Computed values

interfacial P in the Cu(111)/Ti-TiN(111) coincidence interface (Ti-terminated TiN), one solute atom per 0.66 nm², matched at 4:3 surface cells, rotated by 30°, TiN strained by -2.4% and -2.4% by PBEsol (remark: not checked against measurements; an idealized interface, with no sites tried inside the TiN) → segregation energy at the most stable site, relative to a substitutional site in bulk Cu (negative = favorable segregation) -0.88 eV